DFT results

compound & system & theory & remark & vibrational frequency in the harmonic approximation [cm^-1] \\
\hline
α-cristobalite SiO$_{2}$(101) surface with 4.9 single silanol groups per nm² & band of the scissor of SiH2 bonded to two O (one mode per cell) at the reacting site after the step O-SiH2I* + H2O → O-SiH2(OH)* + HI (earlier: SiH2I2 binds at O-H and loses I as HI), simulation cell of 1.6 nm² & rev-vdW-DF2 & such values missed their lab check in r2SCAN+rVV10; the product may have lower forms & 946 \\
clean Si(001)-(2×1) surface & gain peak (mostly the antisymmetric N-H stretch of NH2 bonded to Si) in the infrared difference spectrum (after less before, reacting groups only, field normal to the surface, 20 cm-1 line width) of the step NH3(g) → NH2* + H* (at the two atoms of one dimer (bare Si and bare Si)), simulation cell of 2.4 nm² & r²SCAN+rVV10 & the product may have lower forms & 3615 \\